ωB97X-D3(BJ) gives the reactant-complex minimum on the gas-phase potential energy surface for the oxidative addition RhCl3 + HCl → RhHCl4 (spin-zero state) a net charge of the first reactant fragment from Hirshfeld population analysis of -0.18 e.
ωB97X-D3(BJ) predicts that the reactant-complex minimum on the gas-phase potential energy surface for the oxidative addition Ru(C6H6) + HCl → RuH(C6H6)Cl (on the triplet surface) has a net charge of the first reactant fragment from Hirshfeld population analysis of -0.15 e and an α minus β electron population on the first reactant's atoms of 1.93.
ωB97X-D3(BJ) gives the reactant complex of the gas-phase reaction Zr(N(CH3)2)4 + cyclo[NHSiH2NHSiH2] → Zr(cyclo[NSiH2NHSiH2])(N(CH3)2)3 + HN(CH3)2 (singlet; second reactant: a molecular model of a silazane ring of two Si; surface modeled: silicon nitride) a net charge of the first reactant fragment from Hirshfeld population analysis of 0.08 e.